First-principles data

| Compound | Symmetry | Functional | Remark | Excess enthalpy over a mechanical mixture of C2/m Zn2Al3 and C2/m In2Al3 [meV per atom] |
|---|---|---|---|---|
| ZnIn3Al6 | P1 | DFT (LDA) | doubtful: it includes the strain energy of another functional's geometry | 8.255 |
| intermetallic Zn3InAl6 | P1 | DFT (LDA) | doubtful: it includes the strain energy of another functional's geometry | 26.36 |